Calculated properties

With DFT-PBEsol, we obtain for a (001) film of VCuAl (about 8 Å thick, with Ag for the outermost Cu) an electron work function of 4.61 eV. Calculations on a film, in (10-10) orientation, of Al3Pd2RhHf3 (≈12-Å-thick layer with the outermost Pd substituted by Li, indices in the ordered crystal's lattice basis) with DFT-PBEsol yield an electron work function of 3.57 eV. Calculations on a (010) film of Ba3In2Bi4 (about 7 Å thick (on the ordered crystal's own axes), with Tl for the outermost In) with DFT (r2SCAN) yield an electron work function of 3.40 eV. Calculations on a WV(0 0 1) slab [Imma] (film thickness 17.4 Å) with DFT-PBEsol yield an electron work function of 4.90 eV. With DFT (r2SCAN), we obtain for a NbCoGe2(1 0 0) slab [P4/nmm] (film thickness 5.5 Å) an electron work function of 4.60 eV. With DFT (r2SCAN), we obtain for the (100) surface of VAu [P21/m] (10.9 Å film) an electron work function of 4.20 eV. With hybrid DFT (HSE06), we obtain for a La4N2O(11-20) slab [R-3m] (film thickness 9.1 Å) an electron work function of 2.56 eV. With hybrid DFT (HSE06), we obtain for an InNiY2(1 1 0) slab [P4/mmm] (film thickness 9.6 Å) an electron work function of 3.30 eV. Calculations on an InMg2N(11-20) slab [R-3m] (film thickness 9.6 Å) with optB88-vdW yield an electron work function of 3.62 eV. With hybrid DFT (HSE06), we obtain for a film, in (110) orientation, of InAgAuY (around 10 Å in thickness) an electron work function of 3.86 eV. With r2SCAN+SOC, we obtain for the (100) surface of YAu2Ga2 [P4/nmm] (10.6 Å film) an electron work function of 4.48 eV. Calculations on a HfGeTe(1 0 0) slab [P4/nmm] (film thickness 3.8 Å) with DFT (r2SCAN) (remark: doubtful) yield an electron work function of 4.35 eV. With DFT (r2SCAN), we obtain for an IrV2Te6(0 1 0) slab [C2/m] (film thickness 5.9 Å) an electron work function of 5.02 eV. With DFT (LDA), we obtain for a GaFeCsF6(11-20) slab [P312] (film thickness 10.8 Å) an electron work function of 3.84 eV. With hybrid DFT (HSE06), we obtain for a film, in (001) orientation, of Nb2Ta (thickness ≈ 10 Å, V substituted for the outermost Nb) an electron work function of 3.39 eV. With HISS, we obtain for a Sn6Cu5Au(11-20) slab [P-31m] (film thickness 7.2 Å) an electron work function of 4.36 eV.